Calculated properties

compound	symmetry	case	theory	remark	result
H3O⁺-assisted aqueous reaction of HF with the low-k SiOCH model cluster Si(OSiH3)2(OH)-CH3 that breaks the Si–C bond	-	3 further explicit waters, etchant at 1 mol/L, its parts already together, associative path	LC-ωPBE-D3(BJ)/SMD//B3LYP-D4	this method missed its lab check	Gibbs free energy barrier at 25 °C (largest rise from the reactants or any preceding minimum) 166.2 kJ mol⁻¹; log10 of the Eyring rate constant per bond (s⁻¹) at 25 °C and 1 M preassociated etchant -16.3
SiH2CH3 adsorbed on the Cp-precovered, Ni/Si-terminated NiSi(111) surface (1.9 Cp/nm²)	-	1.54 nm² cell	rev-vdW-DF2	this method missed its lab check on clean surfaces; the clean surface's cell may differ in width	adsorption energy difference from the bare surface (positive if weaker) 0.00 eV
bixbyite In2O3	Ia-3	Mg on In's site next to Mo on In's site, charge +1, spin 1/2, on the In site with 6 O at a mean 2.18 Å and the In site with 6 O at a mean 2.19 Å, about C1 symmetry, nucleus: In with 6 O at 2.11 to 2.43 Å, 3.41 Å from the atom with the most spin	DFT-HSE06	the isotropic part lacks core polarization	smallest-magnitude principal value of the ¹¹⁵In hyperfine tensor 35.6 MHz; intermediate-magnitude principal value of the ¹¹⁵In hyperfine tensor 35.7 MHz; A(¹¹⁵In) principal value (largest in magnitude) 37.4 MHz
near-interface N_O plus H in an a-Al2O3/a-InGa3Zn2O8 stack	-	2.5 Å into the amorphous InGa3Zn2O8 from interface 1	DFT-HSE06	one site in one model; the glass itself may hold the carrier; the passivant doesn't stay bonded at the defect; includes a wider rearrangement of the stack; an unsure charge correction; this method missed its lab check	Et − Ev (+6/0), a-InGa3Zn2O8 2.11 eV; Et − Ev (+5/0), a-InGa3Zn2O8 2.10 eV